{"compound": "InGaS2Se", "space_group": "Cm", "method": "vdW-DF-C09", "reciprocal of the direction-averaged inverse hole effective mass [m₀]": 0.906}
{"compound": "LiO4Cl", "space_group": "I-42m", "method": "DFT (LDA)", "remark": "doubtful", "reciprocal of the direction-averaged inverse hole effective mass [m₀]": 4.357}